Calculated properties

At the HSE06 hybrid DFT level, Ba3Zr2MoO9 [C2/m] shows a calculated min. direct gap of 1.18 eV.
At the r²SCAN+rVV10 level, Y2GaSb [Cmcm] shows a calculated SOC-corrected band gap of 0.00 eV.
At the r²SCAN+U level, 12R-Rb2LiFeF6 [R-3m] shows a shortest Fe–F distance of 1.93 angstrom, a shortest Li–F distance of 2.00 angstrom and a shortest Rb–F distance of 2.85 angstrom.
According to r2SCAN meta-GGA, TiTa5Mo6 [Immm] has a hyperbolic bandwidth of 0.00 eV and a mean imaginary part of the interband dielectric function from 800 to 2500 nm of 32.
At the r2SCAN meta-GGA level, Mn2ScS4 [P4_1] shows an electron effective mass of 15.00 m_e.
According to HSE06 hybrid DFT, Mn2FeSnO6 [P1] has a calculated min. direct gap of 1.89 eV and a calculated SOC-corrected band gap of 1.73 eV.
According to r²SCAN+U, K2TlPu3O12 [R-3m] has a 3p orbital population per K atom (occupied states) of 6.0, a band center ε_3p − E_VBM of occupied K states of -11.97 eV, a 6s orbital population per Tl atom (occupied states) of 1.8, a band center ε_6s − E_VBM of occupied Tl states of -2.03 eV, a 6p orbital population per Tl atom (occupied states) of 0.4 and a band center ε_6p − E_VBM of occupied Tl states of -2.99 eV.
At the r2SCAN meta-GGA level, ZrNb3C4 [Cmmm] shows a volume-specific absorption cross-section σ_abs/V of a small sphere in H₂O (400–700 nm) of 17 μm²/μm³ and a volume-specific absorption cross-section σ_abs/V of a small sphere in H₂O (700–1350 nm) of 8.7 μm²/μm³.
At the r2SCAN meta-GGA level, Sc3Ni2Ge3 [Cmcm] shows a reflectivity at 450 nm of 44 %, a reflectivity at 550 nm of 47 %, a reflectivity at 633 nm of 48 % and a reflectivity at 650 nm of 48 %.
At the HSE06 hybrid DFT level, Tl3Fe2Br8 [P1] shows a calculated min. direct gap of 1.72 eV and a calculated SOC-corrected band gap of 1.68 eV.
At the r2SCAN meta-GGA level, Cs2SF6 [P-3m1] shows an atomic volume of 18.4 Å3/atom.
At the r²SCAN shifted to the HSE06 gap level, PrHf3F15 [R3m] (remark: 4f levels left out) shows an E_onset (direct absorption, α = 1/μm) of 9.24 eV, a calculated absorption onset energy minus bandgap of 0.03 eV, an E_onset (direct absorption, α = 10/μm) of 9.43 eV, an absorption coefficient at 589 nm from direct transitions of 0.00 per μm and a η_max of an ideal 0.5 μm thick solar cell (direct transitions only) of 0.0 %.
At the r²SCAN+rVV10 level, Bi3SbTe2 [C2/c] (remark: elastically unstable) shows an elastic tensor component C46 of 23.4 GPa.
At the HSE06 hybrid DFT level, Ca2MnO3(PO4) [Cm] shows a calculated E_gap of 3.35 eV.
At the r2SCAN meta-GGA level, SrMn2AsP [I4mm] shows a calculated min. direct gap of 0.79 eV.
According to r2SCAN meta-GGA, Pd5Cu4Al [P4/mmm] has an atomic volume of 13.3 Å3/atom.
According to r2SCAN meta-GGA, MgScVS4 [Imma] has an electron DOS effective mass of 1.1 m_e, an effective DOS Nc (T = 300 K) of 2.9e+19 cm^-3, an energy separation to the next conduction band of the same spin of 0.19 eV, an effective mass of a hole (m*h) of 13 m_e, a mdh* of 13 m_e and an effective density of states in the valence band at room temperature of 1.2e+21 cm^-3.
According to r2SCAN meta-GGA, Fe2RhPd3 [Cmmm] has a ΔEf of -0.12 eV/atom.
At the r2SCAN meta-GGA level, LaMg6Zn6 [Immm] shows a 5d orbital population per La atom (occupied states) of 3.5, a band center ε_5d − EF of occupied La states of -1.65 eV, a 4f orbital population per La atom (occupied states) of 0.1, a band center ε_4f − EF of occupied La states of -1.21 eV, a 3d orbital population per Zn atom (occupied states) of 10 and a band center ε_3d − EF of occupied Zn states of -7.58 eV.
According to r2SCAN meta-GGA, YPdIn [P-62m] has a ΔEf of -0.90 eV/atom.
According to r²SCAN+rVV10, Ta2CSe2 [R-3m] has a position of the reflectivity dip of 480 nm and a reflectivity at the bottom of the spectral dip of 31 %.
At the r2SCAN meta-GGA level, Nb3Fe8Ir [P3m1] shows an Ir magnetic moment of 0.56 μ_B.
At the r2SCAN meta-GGA level, Sr4Cu2Zn3 [C2/m] shows a density of states at the Fermi energy of 0.55 per eV per atom.
According to r2SCAN meta-GGA, Ba4Cu3Zn [Pmm2] has a volume-specific absorption cross-section σ_abs/V of a small sphere in H₂O (400–700 nm) of 38 μm²/μm³ and a volume-specific absorption cross-section σ_abs/V of a small sphere in H₂O (700–1350 nm) of 7.3 μm²/μm³.